At the r2SCAN+D4 level, LiTlS [P3m1] (+2.25% [0001]/[11̄00] shear strain) (remark: without LO-TO splitting) shows a highest Γ-point phonon frequency of 382 cm-1. According to PBEsol, CsIrTe₂ [R3̄m] (ε_[0001] = +2.25%, uniaxial) has a volume per atom of 30.3 Å³ per atom.